Computed values

GW (G₀W₀@r2SCAN) gives Be2B2O5 [Cmc21] (start: r²SCAN) a computed band gap of 11.10 eV. DFT-HSE06 gives Cs2PdP2 [Cmcm] a computed band gap of 1.50 eV. DFT-PBE predicts that SnMnMo3V5 [Cm] has a magnetic moment of 0.00 Bohr magnetons per atom. DFT-HSE06 predicts that HgRb2S2 [C2/m] has a computed band gap of 3.24 eV.